Computed values

melt-quenched amorphous InGaZnO4 (quench rate 3 K/ps), O atom (bonded to 2 In and 1 Ga; to 3 In and 1 Ga without the defect; 3.45 Å from the defect) at an O vacancy (charge 0; the missing O was bonded to 3 In; nearest metals In at 1.7 Å, In at 2.1 Å, In at 2.4 Å, Ga at 2.9 Å and Ga at 3.5 Å) / r2SCAN (remark: such values missed their lab check; a learned potential made the glass) / quadrupole coupling C_Q of ¹⁷O: 3.22 MHz / field-gradient asymmetry η: 0.42